Calculated properties

[r2SCAN meta-GGA] Au4Cd10As (space group R3m), (01-18) facet (remark: perhaps lowered by a distortion): surface energy per unit area = 0.51 J/m²
[r2SCAN+rVV10] Nb2PdS6 (space group C2/m), (20-1) facet: surface energy per unit area = 0.20 J/m²
[r2SCAN+rVV10] Cd2SiTe4 (space group I-4), (101) facet (remark: may be polar): surface energy per unit area = 0.55 J/m²
[r2SCAN+rVV10] Rb2Te3 (space group Pnma), (101) facet: surface energy per unit area = 0.25 J/m²
[r2SCAN meta-GGA] Pr2InN (space group Cmcm), (041) facet: surface energy per unit area = 1.02 J/m²
[r2SCAN meta-GGA] LaAg8Al4 (space group I4/mmm), (321) facet: surface energy per unit area = 1.16 J/m²
[DFT (PBEsol)] HoNiCu4 (space group P-6m2), (11-20) facet, spin-paired calculation: surface energy per unit area = 1.77 J/m²
[r2SCAN+rVV10] SbTeSe3 (space group P-1), (10-1) facet: surface energy per unit area = 0.15 J/m²
[r2SCAN+rVV10] PbSnTe2 (space group R-3m), (01-18) facet: surface energy per unit area = 0.42 J/m²
[r2SCAN+rVV10] As2S5 (space group P21/c), (001) surface: surface energy per unit area = 0.17 J/m²
[r2SCAN+rVV10] Mg3Ga2P4 (space group C2/c), (100) facet: surface energy per unit area = 0.57 J/m²
[r2SCAN meta-GGA] Zr4Ru (space group I4/m), (110) facet: surface energy per unit area = 1.61 J/m²
[r2SCAN+rVV10] GeTe2 (space group I-42d), (101) facet (remark: may be polar): surface energy per unit area = 0.48 J/m²
[r2SCAN meta-GGA] NaLiMgCl4 (space group Imma), (211) facet: surface energy per unit area = 0.22 J/m²
[r2SCAN+rVV10] BaSn2 (space group P-3m1), (11-22) facet: surface energy per unit area = 0.63 J/m²
[r2SCAN meta-GGA] Gd3Ni7B2 (space group P63/mmc), (10-10) surface: surface energy per unit area = 1.65 J/m²